First-principles data

BaSnRuO5 (R3m) by r²SCAN -> V/N 13 Å3/atom
Cu2SnPS4F (#19) by r²SCAN+rVV10 -> density 4.18 g/cc, energy above the lowest-energy combination of other phases 37 meV per atom, cohesive energy 3.87 eV atom⁻¹
SrAu4S3 (Ibam) by r²SCAN -> magnetization M 0.0 μ_B/atom
Bi2S5 (#79) by r²SCAN+rVV10 -> magnetization M 0.0 μ_B/atom
V3Cu2 (Fmmm) by r²SCAN -> V/N 13 Å3/atom
Mo2PdCu (Pmma) by r²SCAN -> V/N 15 Å3/atom
InThMo2N5 (#143) by r²SCAN -> V/N 13 Å3/atom
LaPdBi2 (#129) by r²SCAN+rVV10 -> density 10.17 g/cc, cohesive energy 4.26 eV atom⁻¹, DOS at EF 0.674 per eV per atom
InV2O4 (I41/amd) by r²SCAN+U -> magnetization M 0.0 μ_B/atom
CuZnV2O6 (#5) by r²SCAN+U -> maximum local magnetic moment 0.80 μB, saturation magnetization 0.11 T, energy advantage of parallel spin alignment over the best alternative arrangement -33.3 meV per magnetic atom
Y2CoVN4 (#5) by r²SCAN -> maximum local magnetic moment 1.72 μB, saturation magnetization 0.00 T, energy advantage of parallel spin alignment over the best alternative arrangement -44 meV per magnetic atom
B3AsO6 (#146) by r²SCAN+rVV10 -> V/N 11 Å3/atom
TiCoRhIn (#216) by r²SCAN -> density 9.03 g/cc, energy above the lowest-energy combination of other phases 0 meV per atom, cohesive energy 4.83 eV atom⁻¹, DOS at EF 0.34 per eV per atom
GaGe2Sb (#122) by r²SCAN+rVV10 -> G-modulus 40 GPa, elastic modulus (E) 98 GPa
CsFeO2 (I-42d) by HSE -> theoretical Eg (direct) 4.87 eV, density 4.94 g/cc, energy above the lowest-energy combination of other phases -116 meV per atom
C14 NbFe2, double counting: fixed, bands: r2scan, kelvin: 600 by r²SCAN+DMFT at 600 K with a fixed double counting, paramagnetic -> paramagnetic DMFT band gap 0.0 eV, largest screened local moment along one axis from paramagnetic DMFT 0.65 μB, highest DMFT-calculated instantaneous local moment along the quantization axis 1.94 μB
Ge5C2F2 (#2) by r²SCAN+rVV10 -> ΔEf -0.7 eV atom⁻¹
Zr2TaW2C3 (#139) by r²SCAN -> bulk modulus 267 GPa
P3N5 (P21/c) by r²SCAN -> ΔEf -0.4 eV atom⁻¹ [experiment: P3N5 (phase not stated): formation enthalpy = -71.4 kcal/mol, or -0.387 eV/atom (298 K)]
SrRuO3 (#194) by r²SCAN -> density 6.22 g/cc, energy above the lowest-energy combination of other phases 44 meV per atom, cohesive energy 5.33 eV atom⁻¹, DOS at EF 0.27 per eV per atom [experiment: SrRuO3 (orthorhombic, Pnma): density = 6.484 g/cm³]
Cs2Se (Fm-3m) by r²SCAN -> ΔEf -1.3 eV atom⁻¹
wolframite-type ScTaO4 by r²SCAN -> magnetization M 0.0 μ_B/atom
Ti4MnInGa2 (P4/mmm) by r²SCAN -> V/N 17 Å3/atom
Mn5Ge3C(10-10) (#193) by r²SCAN -> work function φ 4.6 eV
PbNi2TiO6 (#146) by r²SCAN+U -> bulk modulus 180 GPa
W3Mn3C (Fd-3m) by r²SCAN -> density 13.54 g/cc, energy above the lowest-energy combination of other phases 68 meV per atom, cohesive energy 5.87 eV atom⁻¹, DOS at EF 0.41 per eV per atom
NaAlV3O8 (#166) by r²SCAN+U -> density 3.88 g/cc, energy above the lowest-energy combination of other phases 199 meV per atom
YFeInGaN4 (R3m) by r²SCAN -> theoretical band gap Eg 0.8 eV
Ti3C (#148) by r²SCAN -> magnetization M 0.0 μ_B/atom
Li5SbTe (#109) by r²SCAN+rVV10 -> density 3.41 g/cc, energy above the lowest-energy combination of other phases 22 meV per atom, cohesive energy 2.81 eV atom⁻¹
ErZrSbO5 (Pbcn) by r²SCAN+rVV10 -> V/N 14 Å3/atom
Mn5FeAl3B6 (#38) by r²SCAN -> magnetization M 0.0 μ_B/atom